compound & symmetry & system & theory & remark & result \\
\hline
second transition state in the aqueous cleavage of the Ge-Ge bond of Ge(GeH3)(OH)2-GeH3 (a cluster model of germanium) by NH2O⁻ & - & 3 further explicit waters, etchant at 1 mol/L, associative path; at this point: Ge-Ge breaks & B3LYP-D4/C-PCM & - & Ge-Ge distance (bond to the leaving group) 3.365 Å; magnitude of the imaginary frequency 41 cm-1 \\
cubic GaAs (gallium(III) arsenide) & F4̄3m & knocked-on arsenic atom, PKA bonded to 4 Ga, 144-atom supercell, 0 K, recoil along [-0.08 -1 -0.75], 33° from the direction to a bonded neighbor, impact parameter 0.6 Å relative to the As atom 4.0 Å ahead & r2SCAN molecular dynamics & not checked against measurements; from the kinematics of one head-on collision with a free atom & minimum Xe ion energy to give the threshold recoil (for any lasting damage) 25.6 eV; minimum electron energy to give the threshold recoil (for any lasting damage) 532 keV \\
6-atom Zn cluster on bare Ti-terminated TiN(111) & - & prior to any reaction with the substrate & RPBE & the same calculation in r2SCAN+rVV10 missed its lab check; a larger cell may hold a lower, longer shape; the slab's magnetism may be an artefact & energy of the heaped or upright form less the flat-lying form 0.71 eV \\
alpha-Al2O3 & R-3c & C on Al's site next to C on Al's site, charge +2, atom: C with 3 O at 1.27 to 1.32 Å, part of the defect & PBEsol ΔSCF on r2SCAN geometries & such values missed their lab check; less sure, as charge may have moved towards the hole & core-level C 1s binding-energy shift (relative to C on Al's site at charge +1) 0.12 eV \\
short-circuited Rh(111)/Hf₀.₅Zr₀.₅O₂(111)/Rh(111) capacitor with the film in the ferroelectric Pca2_1 phase & - & 6 cation planes thick, ordered alloy, fcc Rh strained to fit the film, abrupt single-domain model, polarization counted from cubic fluorite, polarized from bottom to top, with one O vacancy just under cation plane 6 from the bottom (by its place in the cubic fluorite), on a site that is threefold in the bulk, one per 45 Å², neutral cell & r2SCAN+rVV10 & not checked against measurements & distance from the emptied site to the nearest Zr (after relaxation) 2.20 Å; distance from the emptied site to the nearest O (after relaxation) 2.10 Å; distance from the emptied site to the nearest Hf (after relaxation) 2.14 Å \\
amorphous-SiO₂/β-Ga₂O₃(2̄01) stack & - & mean line of the regular O atoms inside the amorphous SiO2 in a stack & PBEsol ΔSCF on HSE06 geometries & one small model of the interface; includes this model's interface dipole & core-level O 1s binding-energy shift (relative to the mean line inside the β-Ga2O3) 1.38 eV \\
ZrGe2 & Cmcm & r2SCAN structure, axes c < a < b & HSE06 + Boltzmann transport with a constant mean free path & the same calculation in r2SCAN missed its lab check; so anisotropic that a polycrystal's value can lie far from the mean & ordinary weak-field Hall coefficient at 295 K (negative if electron-like) (field along a) -31.8 ×10⁻¹⁰ m³/C; ordinary weak-field Hall coefficient at 295 K (negative if electron-like) (field along b) -6.88 ×10⁻¹⁰ m³/C; ordinary weak-field Hall coefficient at 295 K (negative if electron-like) (field along c) -31.8 ×10⁻¹⁰ m³/C; ordinary weak-field Hall coefficient at 295 K (negative if electron-like) (averaged over directions) -23.5 ×10⁻¹⁰ m³/C \\
amorphous phase of In-Ga-Zn-O with 2:3:1 cation stoichiometry & - & Zn atom (bonded to 4 O; to 5 O without the defect; 3.38 Å from the defect) at an O vacancy (charge 0; the missing O was bonded to 2 In and 1 Ga; nearest metals In at 2.2 Å, In at 2.3 Å, Ga at 2.9 Å, In at 3.0 Å and Zn at 3.4 Å) & HSE06 on r2SCAN geometries & such values missed their lab check; a learned potential made the glass; it may ionize in a larger cell & quadrupole coupling C_Q of ⁶⁷Zn -22.0 MHz \\